RbBrO3 [R3m] by r²SCAN -> highest vibration at Γ, without the longitudinal shift 800 cm⁻¹, strongest Raman line between 120 and 400 cm⁻¹ 157 cm⁻¹, scattering efficiency of the strongest Raman line between 120 and 400 cm⁻¹ 79.5 10⁻⁹ per cm and steradian, scattering efficiency of all the Raman lines between 120 and 400 cm⁻¹, longitudinal ones aside 129.9 10⁻⁹ per cm and steradian, share of the strongest Raman line between 120 and 400 cm⁻¹ in the spectrum's area 11 %